[optPBE-vdW] KOsF6 (potassium hexafluoroosmate(V)) [R-3], (11-20) surface plane, 3.8 Å thick: electron affinity χ = 6.01 eV
[r2SCAN meta-GGA] Cs2S (caesium sulphide) [Pnma], (110) surface plane, 13.5 Å thick: electron affinity χ = 0.61 eV
[DFT (PBEsol)] Hg3SeTe2(010) slab [Imm2], 13.6 Å thick: electron affinity χ = 4.72 eV
[rVV10] CdI2 (cadmium(II) iodide) [R-3m], freestanding sheet, 1L nanosheet: electron affinity χ = 4.16 eV
[vdW-DF-cx] NiWO4 (nickel(II) tungstate) [P21/c], (010) surface plane, 7.0 Å thick: electron affinity χ = 6.22 eV
[HSE12] HgLi2SiSe4(100) slab [I-42m], 14.3 Å thick: electron affinity χ = 3.80 eV
[PBEsol+D3] ordered Cd0.4Hg0.6Te(100) slab [Imm2], 4.6 Å thick: electron affinity χ = 3.35 eV
[r2SCAN+D3(BJ)] ordered In0.4Al0.6N(100) slab [C2], 14.6 Å thick: electron affinity χ = 3.33 eV
[HSE06 hybrid DFT] CoBaF6(11-20) slab [R-3m], 3.6 Å thick: electron affinity χ = 6.94 eV
[DFT (PBEsol)] CaTiF6 (calcium fluorotitanate) [C2/m], (100) surface plane, 8.2 Å thick: electron affinity χ = 4.67 eV
[DFT (PBEsol)] Zn2CdMgO4(100) slab [I-4m2], 4.4 Å thick: electron affinity χ = 4.01 eV
[HSEsol] CsMgTlTe2 [C2/m], (010) surface, 4.7 Å film: electron affinity χ = 1.55 eV
[HSE06 hybrid DFT] KMnO4 (potassium manganate(VII)), thin (001)-oriented layer, ≈11-Å-thick layer: electron affinity χ = 5.42 eV
[PBEsol+D3(BJ)] BiCuO3, thin (001)-oriented layer, film thickness ~13 Å, plane indexed on the ordered lattice, As replacing the outermost Bi atoms: electron affinity χ = 5.99 eV
[r2SCAN meta-GGA] ZnCd4Se2Te3(010) slab [Imm2], 4.4 Å thick: electron affinity χ = 3.53 eV
[HSE06 hybrid DFT] CoAs2O6(10-11) slab [P-31m], 12.1 Å thick (remark: not the ground state): electron affinity χ = 4.58 eV